DFT results

MgScTa [P3m1, no. 156] | GGA-PBEsol | bulk modulus 83 GPa
SrCaCd [P4/nmm, no. 129] | GGA-PBEsol | bulk modulus 23 GPa
La2Rh3Ge [R-3m, no. 166] | HSE | bulk modulus 128 GPa
Ga2AlBAs4 [P-42m, no. 111] | r²SCAN | bulk modulus 85 GPa
Ga2AlAs2P [Cm] | PET-OMAD-S+D3(BJ) (machine-learned potential) | bulk modulus 76 GPa
BaSr2Ca3As6 [R32, no. 155] | GGA-PBEsol | bulk modulus 44 GPa
CdZn2SeTe2 [P3m1] | PET-MAD-S 1.6 (machine-learned potential) | bulk modulus 45 GPa
TiRhAg [C2/c, no. 15] | GGA-PBEsol | bulk modulus 179 GPa
LaAu4ZnIn [I-4m2, no. 119] | GGA-PBEsol | bulk modulus 115 GPa
In5AlP3As3 [P3m1, no. 156] | PET-OMat-S (machine-learned potential) | bulk modulus 56 GPa
Mg3ZnO [Pm-3m, no. 221] | SevenNet-0 (machine-learned potential) | bulk modulus 61 GPa
Zn2GeSiN4 [I-4, no. 82] | GGA-PBEsol | bulk modulus 197 GPa